Task: estimate the DFT (r2SCAN) result for TbPO4 (space group I41/amd).
Answer: electron effective mass 1.70 m_e

Q: What does DFT (r2SCAN) give for intermetallic Rh2ZnSn (space group Fm-3m, no. 225)?
A: The formation energy from the elements is -0.5 eV atom⁻¹.

Task: estimate the hybrid DFT (HSE06) result for Ca3GeSe4 (space group Pmm2, no. 25).
Answer: calculated band gap 1.5 eV

Task: estimate the DFT (r2SCAN) result for SrCuF5 (strontium copper fluoride) (space group C2/c, no. 15).
Answer: max. atomic-sphere spin moment m_s 1.19 Bohr magnetons, mean spin-splitting energy over the uppermost 1 eV of the occupied bands 0.022 eV, mean spin-splitting energy over the first 1 eV of the unoccupied bands 0.002 eV and energy by which the best altermagnetic configuration is favored over the best non-altermagnetic one 0.0 meV per magnetic atom

Q: What does DFT (r2SCAN) give for LaIr (space group P63/mmc)?
A: The bulk resistivity times mean free path along the axis where the product is largest is 28.4 ×10⁻¹⁶ Ω m².

Q: What does DFT (r2SCAN) give for Sr2AlSn2 (space group Ibam)?
A: The bulk resistivity times mean free path along the axis where the product is largest is 100 ×10⁻¹⁶ Ω m².

Q: What does r²SCAN+rVV10 give for Np2O5Cl4 (space group P-1)?
A: The formation energy relative to the convex hull is 104 meV per atom, the cohesive energy per atom is 4.77 eV atom⁻¹, the density is 4.78 g/cc and the SOC-corrected formation energy is -2.137 eV atom⁻¹.

Task: estimate the DFT (r2SCAN) result for intermetallic Sc4Pt2AuZn (space group R-3m, no. 166).
Answer: CIE L* 68, colour parameter a* 10, b* 20 and CIELAB chroma C* 22